With r2SCAN+rVV10, we obtain for the etch step (*O)3SiF + H2O(g) → (*O)2SiF(OH) + *OH (H2O breaking the Si-O back bond) on amorphous SiO2 surface bearing 1.4 free OH groups per square nanometer (fourfold-coordinated Si, initially 1.58 Å from F and 1.63/1.63/1.65 Å from its O neighbors, 1.65 Å bond dissociates, 1.45 nm² simulation cell) (remark: this method missed its lab check on barriers; a higher saddle may lie on the way; one patch of a glass that a learned potential made; one site of one small amorphous model; the barrier may be largely the molecule's release from another site; the surface is metastable, as it has a lower form) an activation energy from the adsorbed state of 1.36 eV, an energy of the transition state with respect to the infinitely separated reactants of 0.41 eV and a reverse activation barrier of 2.29 eV.
Calculations on the reaction O-H* + O-TiCl3* → (O)2TiCl2* + HCl (later ligand exchange; following O-H* + TiCl4 → O-TiCl3* + HCl; the grafted Ti is bonded to two O and one OH of the surface) on amorphous Ta2O5 surface bearing 4.7 OH groups per nm² (surface supercell of 1.27 nm²) with ωB97M-V//r2SCAN+rVV10 (remark: r2SCAN+rVV10 missed its lab check on barriers; may be largely strain; one patch of a glass that a learned potential made) yield an activation energy E_a of 0.90 eV and an activation energy of the reverse reaction starting from the adsorbed products of 0.56 eV.
With HSE06-D3(BJ)//r2SCAN+rVV10, we obtain for the reaction O-Ti(OtBu)3* + H2O → O-Ti(OH)(OtBu)2* + tBuOH (co-reactant's ligand exchange; following O-H* + Ti(OtBu)4 → O-Ti(OtBu)3* + tBuOH; the grafted Ti is bonded to one O and one OH of the surface) on hydroxylated anatase TiO2(001), with 4.7 terminal OH per nm² (1.28 nm² cell) (remark: r2SCAN+rVV10 missed its lab check on barriers) an activation energy from the adsorbed state of 0.47 eV, an E_TS − E(separated reactants) of -0.14 eV and an activation energy of the reverse reaction starting from the adsorbed products of 0.02 eV.
With RPBE//r2SCAN+rVV10, we obtain for the etch step (*Ge)2(*GeI)GeI + I2(g) → (*Ge)(*GeI)GeI2 + *GeI (I2 breaking the Ge-Ge back bond) on I-terminated Ge(100)-(2×1) (one I per dimer atom) (in-plane cell area of 1.28 nm²) (remark: r2SCAN+rVV10 missed its lab check on barriers; a barrierless path may exist; a higher saddle may lie on the way; a lower path may exist; the saddle may be that of another motion) an activation energy from the adsorbed state of 2.96 eV, an energy of the transition state with respect to the infinitely separated reactants of 3.02 eV, a reverse activation barrier of 0.04 eV and an overall activation energy (maximum energy increase from any state to any subsequent state) of 3.02 eV.
Calculations on the reaction O-H* + Si2H6 → O-SiH3* + SiH4 (first ligand exchange) on amorphous InGaZnO4 with 6.9 OH per nm² (1.16 nm² cell) with HSE06-D3(BJ)//r2SCAN+rVV10 (remark: r2SCAN+rVV10 missed its lab check on barriers; one patch of a glass that a learned potential made) yield an activation energy from the adsorbed state of 1.03 eV, a barrier height measured from the separated reactants of 0.40 eV, an E_a,rev (from adsorbed products) of 1.89 eV and an overall barrier for reaction and desorption, taken as the largest uphill energy difference from any earlier to any later state of 1.03 eV.
Calculations on the etch step (*N)3Si(OH) + H2O(g) + H2O(g) → (*N)2Si(OH)2 + *NH + H2O(g) (H2O breaking the Si-N back bond, with a second H2O as the proton's relay) on Si3N4 (amorphous, surface NH2: 4.3 nm⁻², surface NH: 4.3 nm⁻²) (fourfold-coordinated Si, initially 1.65 Å from O and 1.73/1.78/1.79 Å from its N neighbors, 1.78 Å bond dissociates, 1.16 nm² simulation cell) with r2SCAN+rVV10 (remark: this method missed its lab check on barriers; a higher saddle may lie on the way; its edge-sharing tetrahedra may be unusually reactive; one patch of a glass that a learned potential made; one site of one small amorphous model; the surface is metastable, as it has a lower form) yield an activation energy from the adsorbed state of 1.64 eV, an energy of the transition state with respect to the infinitely separated reactants of 0.18 eV and a reverse barrier height measured from the adsorbed product state of 0.87 eV.
Calculations on the reaction As-Se + HCl → As-Cl + H-Se of one molecule with one As-Se bond in As2Se3 in non-crystalline form (site selected as typical, As–Se distance 2.41 Å, first shell of 3 Se for the attacked As and 2 As for the leaving Se, As–Se–As = 93°) with rev-vdW-DF2 on r2SCAN+rVV10 geometries (remark: barely checked against measurements; a learned potential made the glass; probably about 0.2 eV too low, to judge by coupled cluster on molecules; the highest of 2 saddles; next to no barrier is left with zero-point energy) yield a barrier height from the molecule's lowest-energy configuration adjacent to the bond of -0.02 eV.
Calculations on the reaction Al(CH3)2* + H* → AlCH3* + CH4(g) (elimination from an adsorbed fragment; the group's CH3 leaves with the other site's H) at two bonded surface atoms (Al-H and N-Al(CH3)2) on otherwise clean AlN(10-10) (1.23 nm² cell) with r2SCAN+rVV10 (remark: not checked against measurements; a higher saddle may lie on the way; the forward barrier counts from a state in which a bond has already changed; the saddle covers only a later part of the step; the surface rearranged as it relaxed) yield a forward energy barrier from the beginning of the minimum-energy path of 2.19 eV.
Calculations on the reaction O-H* + In(acac)3 → O-In(acac)2* + Hacac (first ligand exchange) on hydroxylated wurtzite ZnO(0001) surface with a bridging OH density of 5.6 nm⁻² (surface supercell of 1.08 nm²) with RPBE//r2SCAN+rVV10 (remark: r2SCAN+rVV10 missed its lab check on barriers; a higher saddle may lie on the way; crowded by its periodic images; the polar slab has an unscreened field) yield an activation energy from the adsorbed state of 0.85 eV, an E_TS − E(separated reactants) of 1.70 eV and an activation energy of the reverse reaction starting from the adsorbed products of 0.20 eV.
Calculations on the etch step (*Si)2(*SiCl)Si• + PF5(g) → (*Si)2(*SiCl)SiF + PF4(g) (the dangling bond taking F from PF5) on Cl-terminated Si(100)-(2×1) (one Cl per dimer atom) (in-plane cell area of 1.18 nm²) with HSE06-D3(BJ)//r2SCAN+rVV10 with a ωB97M-V cluster correction (remark: r2SCAN+rVV10 missed its lab check on barriers; semilocal DFT tends to lower or remove radicals' barriers) yield an activation energy from the adsorbed state of 1.23 eV, an energy of the transition state with respect to the infinitely separated reactants of 1.00 eV, a reverse barrier height measured from the adsorbed product state of 1.41 eV and an overall reaction barrier, taken as the greatest climb from any state to a later one on the energy profile including desorption of 1.23 eV.
Calculations on the reaction Cl* + H* → HCl(g) (recombinative desorption) at two bonded surface atoms (In-Cl and N-H) on otherwise uncovered (10-10) surface of InN (surface supercell of 1.61 nm²) with HSE06-D3(BJ)//r2SCAN+rVV10 (remark: r2SCAN+rVV10 missed its lab check on barriers; no saddle was found) yield an activation energy E_a of 3.40 eV.
Calculations on the reaction SiCl2* → SiCl* + Cl* (decomposition of an adsorbed fragment; the group's Cl moves to a surface Si atom that is two bonds from its site) bridging the two atoms of one dimer (Si and Si) on otherwise clean Si0.5Ge0.5(001)-2×1, strained to the lattice of Si (−2.0%) (2.36 nm² cell) with RPBE//r2SCAN+rVV10 (remark: r2SCAN+rVV10 missed its lab check on barriers; may be too high, as neighbouring dimers tilt alike at a saddle; one random arrangement of the alloy) yield an activation energy E_a of 0.44 eV.